Computed values

Si dangling bond (backed by one Ge, one O and one Si) with As in place of the Si near the interface of HfO2/SiO2 on Si0.75Ge0.25(001) strained to Si, 0.6 Å into the Si0.75Ge0.25 from interface 1, its upper (001) face against SiO2 | HISS (remark: one site in one model; shallow levels aren't counted) | lowest-energy charge state over the entire Si0.75Ge0.25 bandgap: 0.00 e
O vacancy near the interface of SiO2 on Si0.75Ge0.25(001) at the in-plane lattice constant of Si, 0.3-Å depth into Si0.75Ge0.25 relative to interface 1, bonded to 2 Si atoms | r2SCAN meta-GGA (remark: one site in one model; shallow levels aren't counted) | lowest-energy charge state over the entire Si0.75Ge0.25 bandgap: 0.00 e